Simulation summary

Ag2AlGaSe4 (No. 82), biaxial ε∥ = +0.8%, (001) plane by r²SCAN => lattice strain perpendicular to the (001) planes -1.229 %
C6H6I2N2O (No. 2) by r2SCAN+D3(BJ) => formation energy -0.25 eV/atom
KScSiSe2S2 (No. 4), at the lattice parameters of KYSiSe2S2 by SCAN+rVV10 => hole effective mass mh* harmonically averaged over directions 1.467 m_0
CdPb4S5 (No. 139) by r²SCAN => average volume per atom 25.7 Å3/atom